Calculated properties

Calculations on AsP2Sc4Te (space group Cmmm, #65) with PET-OMat-S (machine-learned potential) yield a bulk modulus of 85 GPa.

With PET-MAD-S 1.6+D3(BJ) (machine-learned potential), we obtain for AsAu2Ba4P (space group P2/m, #10) a bulk modulus of 32 GPa.

Calculations on Hf3S4SeTe (space group P1, #1) with PET-OMat-S+D3(BJ) (machine-learned potential) yield a bulk modulus of 33 GPa.

Calculations on CCl2LuSc (space group P2/m, #10) with rVV10 (remark: doubtful: it relaxed to a cell whose proportions differ from the given one's by over 8%) yield a bulk modulus of 48 GPa.

With HSE, we obtain for TiFeIrIn (space group F-43m) a bulk modulus of 209 GPa.

Calculations on FrHNi (space group Cmcm, #63) with GGA-PBEsol yield a bulk modulus of 22 GPa.

Calculations on K2MgCdBi2 (space group P-4m2) with PET-OMAD-S (machine-learned potential) yield a bulk modulus of 20 GPa.

Calculations on BiLaNi (space group P63/mmc, #194) with GGA-PBEsol yield a bulk modulus of 80 GPa.

Calculations on Ag2LaNi3 (space group Cmmm, #65) with MACE-MPA-0 (machine-learned potential) yield a bulk modulus of 93 GPa.

Calculations on Pd8Zn (space group I4/mmm, #139) with GFN1-xTB (tight binding) yield a bulk modulus of 121 GPa.

With PET-MAD-S 1.6 (machine-learned potential), we obtain for Ti2Ga3N5 (space group Imm2) a bulk modulus of 184 GPa.

With vdW-DF3-opt2, we obtain for Al2Pt2TaV (space group P-4m2, #115) a bulk modulus of 170 GPa.

With HISS, we obtain for NiTa (space group P4/mmm, #123) a bulk modulus of 229 GPa.

With GGA-PBEsol, we obtain for Be2HgTe4Zn (space group P3m1, #156) a bulk modulus of 51 GPa.

Calculations on Cu3Ni4 (space group R3, #146) with SevenNet-0 (machine-learned potential) yield a bulk modulus of 186 GPa.

With GGA-PBEsol, we obtain for BeS2Zn (space group Cm, #8) a bulk modulus of 87 GPa.